Simulation summary

Calculations on Sc4ZrZn (P4/mmm) with DFT-PBEsol yield a volume per atom of 21.6 Å3/atom.
With r2SCAN-L, we obtain for VFeCoSn (F-43m) a volume per atom of 13.4 Å3/atom.
Calculations on MgCd3S4 (P3m1) (+3% uniaxial strain along [0001]) with PET-OMAD-S+D3(BJ) (machine-learned potential) yield a volume per atom of 23.7 Å3/atom.
Calculations on B5N2P2As (I-4m2) with DFT-r2SCAN yield a volume per atom of 9.6 Å3/atom.
With DFT-PBEsol, we obtain for Ta4Nb4NiPd3 (I4mm) (at 3 GPa) a volume per atom of 16.0 Å3/atom.
With DFT (LDA), we obtain for HfTaSi (Fmmm) a volume per atom of 16.4 Å3/atom.
Calculations on CSi9 (I-4) with MS1 yield a volume per atom of 17.7 Å3/atom.
Calculations on MoAl (P4/nmm) with r2SCAN-L yield a volume per atom of 15.2 Å3/atom.